m-HfO2 (-101) slab in vacuum (P21/c, 8 cation layers), with 1 × (O replaced by 2 F) on each face per 35 Å² cell by r2SCAN+rVV10 (remark: not checked against measurements; the k-mesh can miss a band edge) => ionisation energy (mean of both faces) 8.73 eV, electron affinity averaged over both surfaces 4.02 eV, computed band gap Eg (counting any surface states) 4.71 eV
a free-standing (110) film of 3 cation layers cut from polar orthorhombic (Pca21) Hf0.5Zr0.5O2, polar axis c, Hf and Zr in alternate planes, bare by one-shot HSE06 on r2SCAN+rVV10 orbitals and geometries (remark: not checked against measurements; it may have no barrier to the lower form; only metastable; the k-mesh can miss a band edge) => higher of the two faces' vacuum levels minus the valence band edge energy 5.91 eV, ionization potential (IP) at the face with the lower vacuum level 5.88 eV, higher-vacuum-level-side electron affinity 1.60 eV, χ (surface with lower E_vac) 1.57 eV, computed band gap Eg (counting any surface states) 4.31 eV
freestanding (112)-oriented tetragonal ZrO2 (P42/nmc) thin film with a thickness of 8 cation layers, indexed on a 3.6 × 3.6 × 5.2 Å cell, with 3 × (O replaced by 2 F) on each face per 37 Å² cell by r2SCAN+rVV10 (remark: the same calculation in HSE06 missed its lab check; it may have no barrier to the lower form; only metastable; the k-mesh can miss a band edge) => ionisation energy from the bulk band edge (mean of both faces) 9.84 eV